- O4STe (C2/c): r2SCAN+rVV10 number of electrons in occupied 2p states per O atom 4.8, VBM-referenced center of mass of the occupied O 2p partial DOS -3.20 eV
- AgAl3Y (I-4m2): r2SCAN meta-GGA number of electrons in occupied 4d states per Y atom 2.2, occupied Y 4d band center relative to the Fermi level -2.10 eV, number of electrons in occupied 4d states per Ag atom 9.7, occupied Ag 4d band center relative to the Fermi level -5.85 eV, number of electrons in occupied 3p states per Al atom 2.4, occupied Al 3p band center relative to the Fermi level -3.20 eV